Compound; Space group; Theory; Result
MgGa2Al3; C2/m, #12; DFT (r2SCAN); "plasma frequency 8.35 eV; rms Fermi velocity 11.3 ×10⁵ m/s; resistivity times mean free path 8.63 ×10⁻¹⁶ Ω m²; lowest plasma frequency 7.89 eV; highest plasma frequency 8.85 eV; resistivity times mean free path along best axis 7.82 ×10⁻¹⁶ Ω m²"
Ti6CoN; P-1, #2; DFT (r2SCAN); "plasma frequency 1.73 eV; rms Fermi velocity 1.60 ×10⁵ m/s; resistivity times mean free path 28.8 ×10⁻¹⁶ Ω m²; lowest plasma frequency 1.38 eV; highest plasma frequency 2.14 eV; resistivity times mean free path along best axis 19.9 ×10⁻¹⁶ Ω m²"
CsCl-type LaZn; -; DFT (r2SCAN); "plasma frequency 4.78 eV; rms Fermi velocity 4.89 ×10⁵ m/s; resistivity times mean free path 12.1 ×10⁻¹⁶ Ω m²"
La2MgPd4Al3; P-4m2, #115; DFT (r2SCAN); "plasma frequency 4.23 eV; rms Fermi velocity 4.48 ×10⁵ m/s; resistivity times mean free path 13.1 ×10⁻¹⁶ Ω m²; lowest plasma frequency 3.02 eV; highest plasma frequency 4.72 eV; resistivity times mean free path along best axis 10.2 ×10⁻¹⁶ Ω m²"